First-principles data

We ran HSE06 on r²SCAN geometries on a Zn atom (bonded to 4 O; 2.97 Å from the defect) at interstitial H (charge -1; as a hydroxyl; nearest metals Zn at 2.2 Å, Ga at 2.6 Å, Ga at 2.7 Å, Ga at 2.8 Å and Ga at 2.9 Å) in amorphous Ga-Zn mixed oxide with a molar Ga-to-Zn ratio of 5:1 (remark: such values missed their lab check; a learned potential made the glass; metals trap two of the electrons; includes a lasting rearrangement of the glass) and found that its ⁶⁷Zn quadrupolar coupling constant C_Q is 16.1 MHz.
When a Zn atom (neighbours O at 1.87, 2.00 and 2.31 Å; H at 1.54 Å; nearest metal Ga at 2.82 Å; 1.54 Å from the defect) at interstitial H (charge -1; as H on metal; nearest metals Zn at 1.5 Å, Zn at 2.0 Å, Zn at 2.7 Å, Zn at 2.8 Å and Zn at 3.0 Å) in amorphous Ga-Zn mixed oxide with a molar Ga-to-Zn ratio of 1:5 is calculated with LAK on r²SCAN geometries (remark: such values missed their lab check; a learned potential made the glass; usually not the lowest form at this charge; the sign means little, as η is near 1), the ⁶⁷Zn quadrupolar coupling constant C_Q is 41.4 MHz and the asymmetry parameter of the nuclear quadrupole interaction is 0.94.
We ran HSE06 on r²SCAN geometries on a Zn atom (bonded to 4 O; 3.66 Å from the defect) at an O vacancy holding two H (charge 0; as two H on metals; the missing O was bonded to 4 In; nearest metals In at 1.7 Å, In at 2.4 Å, In at 2.4 Å, In at 2.8 Å and Zn at 3.7 Å) in amorphous In-Zn oxide (In:Zn = 2:1) (remark: such values missed their lab check; a learned potential made the glass; includes a lasting rearrangement of the glass) and found that its ⁶⁷Zn quadrupolar coupling constant C_Q is 15.1 MHz.
When a Zn atom (with a share of the trapped electrons; neighbours O at 1.91, 2.16 and 2.23 Å; nearest metal Ga at 2.35 Å; 2.37 Å from the defect) at interstitial H (charge -1; as a hydroxyl; nearest metals Ga at 2.2 Å, Zn at 2.4 Å, Zn at 2.5 Å, Ga at 2.5 Å and Zn at 2.6 Å) in amorphous phase of In-Ga-Zn-O with 1:2:1 cation stoichiometry is calculated with r2SCAN (remark: such values missed their lab check; a learned potential made the glass; metals trap two of the electrons, and in HSE06 such forms are almost never as stable as charge +1; includes a lasting rearrangement of the glass), the ⁶⁷Zn quadrupolar coupling constant C_Q is -35.2 MHz and the asymmetry parameter of the nuclear quadrupole interaction is 0.36.
When a Zn atom (bonded to 4 O; to 5 O without the defect; 2.31 Å from the defect) at an O vacancy (charge 0; the missing O was bonded to 2 In and 1 Zn; nearest metals In at 2.0 Å, Zn at 2.3 Å, In at 2.6 Å, Zn at 2.6 Å and In at 3.0 Å) in amorphous In-Ga-Zn oxide (In:Ga:Zn = 2:1:3) is calculated with r2SCAN (remark: such values missed their lab check; a learned potential made the glass; it may ionize in a larger cell), the ⁶⁷Zn quadrupolar coupling constant C_Q is -21.1 MHz and the asymmetry parameter of the nuclear quadrupole interaction is 0.23.
We ran HSE06 on r²SCAN geometries on a Zn atom (bonded to 4 O at 1.94 to 2.04 Å) (the higher in coupling of 2 such) in amorphous phase of In-Ga-Zn-O with 1:3:6 cation stoichiometry (defect-free, quenched sample 6) (remark: such values missed their lab check; a learned potential made the glass) and found that its ⁶⁷Zn quadrupolar coupling constant C_Q is 18.2 MHz.
We ran LAK on r²SCAN geometries on a Zn atom (bonded to 4 O; 3.08 Å from the defect) at an O vacancy holding one H (charge -1; as H on metal; the missing O was bonded to 1 In and 3 Zn; nearest metals Zn at 1.9 Å, Zn at 2.1 Å, Zn at 2.1 Å, In at 2.2 Å and Zn at 3.1 Å) in amorphous In-Zn oxide (In:Zn = 1:3) (remark: such values missed their lab check; a learned potential made the glass; it may ionize in a larger cell; metals trap two of the electrons, and in HSE06 such forms are almost never as stable as charge +1) and found that its ⁶⁷Zn quadrupolar coupling constant C_Q is 26.7 MHz.
We ran HSE06 on r²SCAN geometries on a Zn atom (bonded to 5 O; to 4 O without the defect; 3.92 Å from the defect) at an O vacancy (charge +2; the missing O was bonded to 4 In; nearest metals In at 2.0 Å, In at 2.5 Å, In at 2.9 Å, In at 3.0 Å and Zn at 3.2 Å) in amorphous In-Zn mixed oxide with a molar In-to-Zn ratio of 5:1 (remark: such values missed their lab check; a learned potential made the glass; includes a lasting rearrangement of the glass) and found that its ⁶⁷Zn quadrupolar coupling constant C_Q is -15.4 MHz.
We ran r2SCAN on a Zn atom (neighbours O at 1.92, 1.98 and 2.00 Å; H at 1.60 Å; nearest metal Zn at 2.69 Å; 1.6 Å from the defect) at an O vacancy holding one H (charge -1; as H on metal; the missing O was bonded to 1 In and 3 Zn; nearest metals Zn at 1.9 Å, Zn at 2.1 Å, In at 2.3 Å, Zn at 2.4 Å and Zn at 2.8 Å) in amorphous In-Zn mixed oxide with a molar In-to-Zn ratio of 1:2 (remark: such values missed their lab check; a learned potential made the glass; it may ionize in a larger cell; metals trap two of the electrons, and in HSE06 such forms are almost never as stable as charge +1) and found that its ⁶⁷Zn quadrupolar coupling constant C_Q is 17.7 MHz and its asymmetry parameter of the nuclear quadrupole interaction is 0.64.
We ran r2SCAN on a Zn atom (bonded to 3 O; to 4 O without the defect; 1.71 Å from the defect) at an O vacancy with one H 4.2 Å away (charge -1; as H on metal; the missing O was bonded to 1 In and 2 Ga; the metals nearest to the vacant site are Zn at 1.7 Å, In at 1.8 Å, In at 2.3 Å, In at 2.4 Å and Ga at 3.5 Å) in amorphous In-Ga-Zn oxide (In:Ga:Zn = 4:1:1) (remark: such values missed their lab check; a learned potential made the glass; metals trap two of the electrons, and in HSE06 such forms are almost never as stable as charge +1) and found that its ⁶⁷Zn quadrupolar coupling constant C_Q is -14.8 MHz and its asymmetry parameter of the nuclear quadrupole interaction is 0.71.
We ran HSE06 on r²SCAN geometries on a Zn atom (bonded to 4 O; 3.06 Å from the defect) at an O vacancy (charge +2; the missing O was bonded to 1 In and 3 Zn; nearest metals Zn at 2.4 Å, Zn at 2.5 Å, Zn at 2.7 Å, Zn at 3.1 Å and In at 3.1 Å) in amorphous In-Zn oxide (In:Zn = 1:5) (remark: such values missed their lab check; a learned potential made the glass; includes a lasting rearrangement of the glass) and found that its ⁶⁷Zn quadrupolar coupling constant C_Q is 25.9 MHz.
We ran r2SCAN on a Zn atom (bonded to 5 O at 1.92 to 2.23 Å) in amorphous phase of In-Ga-Zn-O with 3:1:1 cation stoichiometry (defect-free, quenched sample 7) (remark: such values missed their lab check; a learned potential made the glass) and found that its ⁶⁷Zn quadrupolar coupling constant C_Q is -27.8 MHz and its asymmetry parameter of the nuclear quadrupole interaction is 0.34.